Computed values

When rhombohedral Mn2ZrTiO6 [R3] (+1.2% biaxial strain in the (0001) plane) is calculated with MACE-MPA-0 (machine-learned potential) (remark: not the ground state), the strain energy E_s is 3.392 meV atom⁻¹ and the direction-averaged in-plane stress σ_ip (positive for tension) is 3.715 GPa.